Calculated properties

AgCoCu (001) surface (C2/m, #12), 13.5 Å thin film
functional: PBEsol
magnetic moment per atom: 0.56 Bohr magnetons per atom

Ir2PtRh (P4/mmm, #123), neutral platinum-on-rhodium antisite defect (Pt_Rh), calculated in a cell of 32 atoms
functional: r2SCAN
mean outward NN displacement Δr around the defect: 0.017 Å
maximum displacement of a host atom from its unrelaxed position: 0.022 Å

AgBi2F8 (110) surface (C2/m, #12), 10.5 Å thin film
functional: GAM
density of states within about 0.2 eV of the Fermi energy: 0.309 states/eV per atom

Mn3SiTa2 (P63/mmc, #194)
functional: PET-OMat-S (machine-learned potential)
bulk modulus: 201 GPa

LaCu4Al8 (C2/m)
functional: LDA
density of states within about 0.4 eV of the Fermi energy: 0.305 states/eV per atom

AlPd2Sr (P63/mmc, #194), neutral aluminum vacancy (V_Al), 32 atoms per supercell, pure elements as reference
functional: PET-OMAD-S (machine-learned potential)
defect formation enthalpy ΔHf: 2.49 eV

Au2LaZn2 (100) surface (I4/mmm, #139), 4.1 Å thin film
functional: r2SCAN
surface formation energy: 1.12 J m-2

Hg2S4Si (101) surface (I-42m, #121), 15.1 Å thin film
functional: LDA
IP: 6.27 eV

Mg4ZnCd3Te8 (C2)
functional: SCAN+rVV10
remark: doubtful: it includes the strain energy of another functional's geometry
mixing enthalpy with respect to I-42d MgZnTe2 and I-42d MgCdTe2: 3.032 meV/atom

Al4Cu3Ni (Cmmm, #65)
functional: r2SCAN
density of states within about 0.4 eV of the Fermi energy: 0.181 states/eV per atom

NiPd2Sc4Zn (11-20) surface (R-3m, #166), 11.5 Å thin film
functional: HSE06
computed band-gap energy: 0.00 eV

GeAs2Te4 (R-3m), Sb substituting for As, 1 in 8
functional: LDA
remark: doubtful: it includes the strain energy of another functional's geometry
substitution energy: -0.12 eV